DFT results

Crystal; Symmetry; Case; Method; Remark; Result; measured
orthorhombic Ta6TiVCo4; Amm2; -; r2SCAN meta-GGA; -; V/N 14.9 Å³/atom; -
cubic CdY3C; Pm-3m; same cell size and shape as MgY3C; r2SCAN meta-GGA; -; "⟨dNN⟩ 2.704 angstrom; avg. NN distance at the Cd site (12 neighbors) 3.531 angstrom"; -
LiCuHgSiS4; I-4; -; r2SCAN meta-GGA; -; V/N 19.8 Å³/atom; -
rhombohedral MoPd2; R-3m; -; DFT (PBEsol); -; theoretical energy gap 0.00 eV; -
monoclinic Ba2SrCdS4; P2/m; -; DFT (PBEsol); without LO-TO splitting; highest optical phonon frequency at Γ 257 1/cm; -
monoclinic Zr6In3CAs2; Cm; -; MACE-MPA-0 (machine-learned potential); -; "aggregate shear-wave velocity VS 2.590 km/s; Debye characteristic temperature from elastic data 311.3 K"; -
monoclinic ordered SrZn0.5Cd1.5PbSi; C2; -; r2SCAN meta-GGA; without LO-TO splitting; highest optical phonon frequency at Γ 250 1/cm; -
tetragonal Ni2B; I4/mcm; biaxially strained by +1% in the (001) plane; PET-MAD-S 1.6 (machine-learned potential); -; lowest optical-branch frequency at the BZ center (negative for an imaginary mode) 138.6 1/cm; -
monoclinic Ag2PbTiS2Se2; C2; -; DFT-LDA; -; theoretical energy gap 0.00 eV; -
monoclinic ordered In0.5Ga0.5P; Cm; -; evGW0@PBEsol; -; theoretical minimum direct band gap 1.751 eV; In0.5Ga0.5P (alloy, F-43m): band gap = 1.98 eV
Ca6Ni2PdIn3; Cmmm; -; DFT (PBEsol); -; B0 47 GPa; -
tetragonal BaZnGa3; I4mm; -; r2SCAN meta-GGA; without LO-TO splitting; highest optical phonon frequency at Γ 177 1/cm; -
rhombohedral Cs; R-3m; -; DFT-LDA; -; theoretical energy gap 0.00 eV; Cs (bcc, Im-3m): band gap = 0 eV (a metal, no gap)
tetragonal Nb2IrPt5; I4/mmm; -; HISS; -; "density of electronic states g(E) within roughly 0.4 eV on either side of the Fermi level 0.651 states/eV per atom; frequency of the highest optical mode at Γ in the computed cell 183.9 1/cm; formation energy referenced to the Pm-3m phases of NbIr3 and NbPt3 -9.243 meV/atom"; -
orthorhombic Ti4PdAg; Cmmm; -; DFT (PBEsol); -; V/N 16.1 Å³/atom; -
tetragonal MgScZr2C; P4/mmm; -; DFT (PBEsol); -; formation energy -0.36 eV per atom; -